Calculated properties

crystal & symmetry & case & method & remark & result \\
\hline
diamond (carbon) & - & Ge$_{\mathrm{C}}$-Al$_{\mathrm{C}}$, most stable configuration of each charge state & HSE06 & the pair may not be bound & lowest principal value of the elastic dipole (positive if it expands the crystal) (charge 0) 33.7 eV; middle principal value of the elastic dipole (positive if it expands the crystal) (charge 0) 67.6 eV; highest principal value of the elastic dipole (positive if it expands the crystal) (charge 0) 67.6 eV \\
corundum (aluminium oxide) & - & V$_{\mathrm{O}}$-Ga$_{\mathrm{Al}}$, most stable configuration of each charge state & DD-r2SCAN & not checked against measurements & lowest principal value of the elastic dipole (positive if it expands the crystal) (charge +2, Fermi level at the valence band top) 4.0 eV; middle principal value of the elastic dipole (positive if it expands the crystal) (charge +2, Fermi level at the valence band top) 5.4 eV; highest principal value of the elastic dipole (positive if it expands the crystal) (charge +2, Fermi level at the valence band top) 20.9 eV \\
C-type yttrium(III) oxide & - & Co$_{\mathrm{Y}}$ center, most stable configuration of each charge state & r2SCAN & the supercell may bias an open shell's anisotropy; not checked against measurements & lowest principal value of the elastic dipole (positive if it expands the crystal) (charge -1, Fermi level at the valence band top) -7.1 eV; middle principal value of the elastic dipole (positive if it expands the crystal) (charge -1, Fermi level at the valence band top) -7.1 eV; highest principal value of the elastic dipole (positive if it expands the crystal) (charge -1, Fermi level at the valence band top) -3.2 eV \\
baddeleyite-type hafnium dioxide & - & Ti$_{\mathrm{Hf}}$-In$_{\mathrm{Hf}}$, most stable configuration of each charge state & HSE06 & the pair may not be bound; the supercell may bias an open shell's anisotropy; not checked against measurements & lowest principal value of the elastic dipole (positive if it expands the crystal) (charge -3, Fermi level at the valence band top) 4.3 eV; middle principal value of the elastic dipole (positive if it expands the crystal) (charge -3, Fermi level at the valence band top) 6.0 eV; highest principal value of the elastic dipole (positive if it expands the crystal) (charge -3, Fermi level at the valence band top) 18.8 eV \\
α-quartz GeO2 & P3121 & interstitial Sn, in the lowest form on its migration path & r2SCAN & depends on the cell's size; a rival form or path lies close; not checked against measurements & lowest principal value of the elastic dipole (positive if it expands the crystal) (charge +4, Fermi level at the valence band top) -8.6 eV; middle principal value of the elastic dipole (positive if it expands the crystal) (charge +4, Fermi level at the valence band top) -3.7 eV; highest principal value of the elastic dipole (positive if it expands the crystal) (charge +4, Fermi level at the valence band top) 1.3 eV \\
4H-silicon carbide & P6$_3$mc & Ti$_{\mathrm{Si}}$-Mg$_{\mathrm{Si}}$, most stable configuration of each charge state & DD-r2SCAN & the spin is unsure; not checked against measurements & lowest principal value of the elastic dipole (positive if it expands the crystal) (charge 0) 16.2 eV; middle principal value of the elastic dipole (positive if it expands the crystal) (charge 0) 19.1 eV; highest principal value of the elastic dipole (positive if it expands the crystal) (charge 0) 21.1 eV \\
gallium(III) arsenide & - & S$_{\mathrm{As}}$-Cu$_{\mathrm{Ga}}$, most stable configuration of each charge state & r2SCAN & - & lowest principal value of the elastic dipole (positive if it expands the crystal) (charge -1, Fermi level at the valence band top) -5.0 eV; middle principal value of the elastic dipole (positive if it expands the crystal) (charge -1, Fermi level at the valence band top) -4.7 eV; highest principal value of the elastic dipole (positive if it expands the crystal) (charge -1, Fermi level at the valence band top) -4.7 eV \\
MgO & Fm-3m & Li on Mg's site next to Sc on Mg's site, in its lowest form at each charge & HSE06 & not checked against measurements & lowest principal value of the elastic dipole (positive if it expands the crystal) (charge 0) 2.8 eV; middle principal value of the elastic dipole (positive if it expands the crystal) (charge 0) 3.2 eV; highest principal value of the elastic dipole (positive if it expands the crystal) (charge 0) 3.4 eV \\
silicon & - & Te$_{\mathrm{Si}}$-In$_{\mathrm{Si}}$, most stable configuration of each charge state & DD-r2SCAN & - & lowest principal value of the elastic dipole (positive if it expands the crystal) (charge 0) 9.6 eV; middle principal value of the elastic dipole (positive if it expands the crystal) (charge 0) 16.2 eV; highest principal value of the elastic dipole (positive if it expands the crystal) (charge 0) 16.2 eV \\
monoclinic zirconium oxide & - & Ti$_{\mathrm{Zr}}$-Si$_{\mathrm{Zr}}$, most stable configuration of each charge state & HSE06 & not checked against measurements & lowest principal value of the elastic dipole (positive if it expands the crystal) (charge 0) -13.2 eV; middle principal value of the elastic dipole (positive if it expands the crystal) (charge 0) -6.3 eV; highest principal value of the elastic dipole (positive if it expands the crystal) (charge 0) 3.1 eV \\
β-gallia & C2/m & Ge$_{\mathrm{Ga}}$-Be$_{\mathrm{Ga}}$, most stable configuration of each charge state & HSE06 & not checked against measurements & lowest principal value of the elastic dipole (positive if it expands the crystal) (charge 0) -11.8 eV; middle principal value of the elastic dipole (positive if it expands the crystal) (charge 0) -11.2 eV; highest principal value of the elastic dipole (positive if it expands the crystal) (charge 0) -7.9 eV \\
rhombohedral lanthanum aluminum oxide & R-3c & Fe$_{\mathrm{Al}}$ center, most stable configuration of each charge state & r2SCAN & rough, as the host's stress is far from linear; the supercell may bias an open shell's anisotropy; not checked against measurements & lowest principal value of the elastic dipole (positive if it expands the crystal) (charge 0) 7.4 eV; middle principal value of the elastic dipole (positive if it expands the crystal) (charge 0) 8.8 eV; highest principal value of the elastic dipole (positive if it expands the crystal) (charge 0) 8.8 eV \\
cubic scandium(III) oxide & Ia-3 & N$_{\mathrm{O}}$-Al$_{\mathrm{Sc}}$, most stable configuration of each charge state & r2SCAN & the supercell may bias an open shell's anisotropy; not checked against measurements & lowest principal value of the elastic dipole (positive if it expands the crystal) (charge 0) -8.7 eV; middle principal value of the elastic dipole (positive if it expands the crystal) (charge 0) -7.3 eV; highest principal value of the elastic dipole (positive if it expands the crystal) (charge 0) -4.3 eV \\
α-quartz silicon dioxide & - & H$_{\mathrm{i}}$-Al$_{\mathrm{Si}}$, most stable configuration of each charge state & HSE06 & the supercell may bias an open shell's anisotropy; not checked against measurements & lowest principal value of the elastic dipole (positive if it expands the crystal) (charge +1, Fermi level at the valence band top) -2.1 eV; middle principal value of the elastic dipole (positive if it expands the crystal) (charge +1, Fermi level at the valence band top) 3.5 eV; highest principal value of the elastic dipole (positive if it expands the crystal) (charge +1, Fermi level at the valence band top) 6.3 eV \\
aluminum nitride & - & Be$_{\mathrm{Al}}$-B$_{\mathrm{Al}}$, most stable configuration of each charge state & DD-r2SCAN & not checked against measurements & lowest principal value of the elastic dipole (positive if it expands the crystal) (charge 0) -18.0 eV; middle principal value of the elastic dipole (positive if it expands the crystal) (charge 0) -16.3 eV; highest principal value of the elastic dipole (positive if it expands the crystal) (charge 0) -10.9 eV \\
wurtzite ZnO & P63mc & Cu on Zn's site next to interstitial Zn, in its lowest form at each charge & r2SCAN & not checked against measurements & lowest principal value of the elastic dipole (positive if it expands the crystal) (charge +1, Fermi level at the valence band top) 13.3 eV; middle principal value of the elastic dipole (positive if it expands the crystal) (charge +1, Fermi level at the valence band top) 14.3 eV; highest principal value of the elastic dipole (positive if it expands the crystal) (charge +1, Fermi level at the valence band top) 17.9 eV \\
HfSiO4 & I41/amd & interstitial Au, in the lowest form on its migration path & HSE06 & a rival form or path lies close; not checked against measurements & lowest principal value of the elastic dipole (positive if it expands the crystal) (charge -1, Fermi level at the valence band top) 17.2 eV; middle principal value of the elastic dipole (positive if it expands the crystal) (charge -1, Fermi level at the valence band top) 22.5 eV; highest principal value of the elastic dipole (positive if it expands the crystal) (charge -1, Fermi level at the valence band top) 26.3 eV \\
gallium(III) nitride & - & Zn$_{\mathrm{Ga}}$-Mg$_{\mathrm{Ga}}$, most stable configuration of each charge state & DD-r2SCAN & the pair may not be bound; not checked against measurements & lowest principal value of the elastic dipole (positive if it expands the crystal) (charge -2, Fermi level at the valence band top) 5.9 eV; middle principal value of the elastic dipole (positive if it expands the crystal) (charge -2, Fermi level at the valence band top) 6.1 eV; highest principal value of the elastic dipole (positive if it expands the crystal) (charge -2, Fermi level at the valence band top) 10.1 eV \\
indium(III) phosphide & - & V$_{\mathrm{P}}$-N$_{\mathrm{P}}$, most stable configuration of each charge state & r2SCAN & - & lowest principal value of the elastic dipole (positive if it expands the crystal) (charge +1, Fermi level at the valence band top) -19.0 eV; middle principal value of the elastic dipole (positive if it expands the crystal) (charge +1, Fermi level at the valence band top) -13.3 eV; highest principal value of the elastic dipole (positive if it expands the crystal) (charge +1, Fermi level at the valence band top) -9.0 eV \\